Calculated properties

Within DFT (r2SCAN), CdPoF6 (R-3) is found to have a ΔHf of -2.36 eV atom⁻¹. KSb3O5 (P21/c) was studied in DFT (r2SCAN), where its ΔHf equals -1.54 eV atom⁻¹. Within DFT (r2SCAN), HgMg2Ca2 (I4/mmm) is found to have a ΔHf of -0.29 eV atom⁻¹. HfNa5As3 (P2_1/c) was studied in DFT (r2SCAN), where its ΔHf equals -0.75 eV atom⁻¹. NiLi2H5 (P4/mmm) was studied in DFT (r2SCAN), where its ΔHf equals -0.28 eV atom⁻¹. Ga4Zn4Ca7 (Immm) was studied in r²SCAN+rVV10, where its ΔHf equals -0.40 eV atom⁻¹. Ga6Ge2SiS3 (Pna2_1) was studied in DFT (r2SCAN), where its ΔHf equals -0.35 eV atom⁻¹. TiScGe (P4/nmm) was studied in DFT (r2SCAN), where its ΔHf equals -0.80 eV atom⁻¹. SrLiSb (P6_3/mmc) was studied in r²SCAN+rVV10, where its ΔHf equals -1.13 eV atom⁻¹. YLiS2 (R-3m) was studied in hybrid DFT (HSE06), where its ΔHf equals -2.05 eV atom⁻¹. Within DFT (r2SCAN), Pb17Hg24Se11 (P4/mmm) is found to have a ΔHf of -0.26 eV atom⁻¹. Within DFT (r2SCAN), Y2MoO12Se3 (P-1) is found to have a ΔHf of -2.07 eV atom⁻¹. Within DFT (r2SCAN), PtLi2P (P3m1) is found to have a ΔHf of -0.81 eV atom⁻¹. Ra3B2Se6 (R-3c) was studied in r²SCAN+rVV10, where its ΔHf equals -1.35 eV atom⁻¹. MgTe3 (Im-3m) was studied in DFT (r2SCAN), where its ΔHf equals -0.40 eV atom⁻¹. delafossite copper aluminum oxide (R-3m) was studied in DFT (r2SCAN), where its ΔHf equals -2.29 eV atom⁻¹. Within DFT (r2SCAN), Sr3CoC3N3 (P6_3/m) is found to have a ΔHf of -0.73 eV atom⁻¹. Within vdW-DF3-opt2, PtMg2Te2I4 (P-3m1) is found to have a ΔHf of -0.82 eV atom⁻¹. Ga6CuLa (P4/mmm) was studied in DFT (r2SCAN), where its ΔHf equals -0.43 eV atom⁻¹. Within r²SCAN+D4, Ti2HfSe6 (R-3) is found to have a ΔHf of -1.38 eV atom⁻¹. Within r²SCAN+rVV10, IrYC (P4/mmm) is found to have a ΔHf of -0.58 eV atom⁻¹. Be2Os(CN)6 (P-3m1) was studied in r²SCAN+rVV10, where its ΔHf equals -0.12 eV atom⁻¹. TiCaGeO5 (Cc) was studied in hybrid DFT (HSE06), where its ΔHf equals -2.73 eV atom⁻¹. Within HSE06+D3, Ba3H4S5 (P-3m1) is found to have a ΔHf of -1.27 eV atom⁻¹.